First-principles data

breakdown of Al(C₂H₅)₃Cl already adsorbed on Al/Ru-terminated RuAl(110) into Al(C₂H₅)₂Cl* and C₂H₅* was studied in rev-vdW-DF2, where its Al-C distance in the transition state (breaking bond) equals 2.94 Å, its magnitude of the transition state's imaginary frequency (rigid slab) equals 64 cm-1, its net Bader charge on the adsorbate in the transition state equals -0.33 e and its zero-point correction to the forward barrier equals 0.01 eV.
Within rev-vdW-DF2, Al(C₂H₅)Cl₂* dissociation to AlCl₂* + C₂H₅* on NiAl(100)-Al is found to have a Al-C distance in the transition state (breaking bond) of 2.43 Å, a magnitude of the transition state's imaginary frequency (rigid slab) of 40 cm-1, a net Bader charge on the adsorbate in the transition state of -1.44 e and a zero-point correction to the forward barrier of -0.03 eV.